Computed values

PBE+D3(BJ) gives MgPbO2 [P4mm] a G_VRH of 17.56 GPa, an isotropic Young's modulus in the Voigt–Reuss–Hill (VRH) scheme of 45.57 GPa, a c11 of 120.3 GPa, a c12 of 93.77 GPa and a c13 of 16.56 GPa.